Simulation summary

- previously adsorbate-free (101̄0) face of GaN loaded with 1.0 HCl per square nanometer, 0.99 nm² cell: r2SCAN+rVV10 (remark: from a provisional projection) mean H-N ICOHP for added H bonded to 1 N -8.63 eV, ICOBI_avg (H–N) for added H with 1 H–N bonds 0.86
- previously adsorbate-free (101̄0) face of AlN loaded with 3.2 HF per square nanometer, 0.93 nm² cell: r2SCAN+rVV10 (remark: from a provisional projection) mean H-N ICOHP for added H bonded to 1 N -8.61 eV, ICOBI_avg (H–N) for added H with 1 H–N bonds 0.84
- restructured a-Si₃N₄ with NH₂ and NH groups after adsorption of 6.9 HF molecules per nm², 1.16 nm² cell: r2SCAN+rVV10 (remark: a rebuilt layer, which a real surface needn't reach; from a provisional projection; one patch of a glass that a learned potential made) mean H-N ICOHP for added H bonded to 1 N -8.92 eV, ICOBI_avg (H–N) for added H with 1 H–N bonds 0.87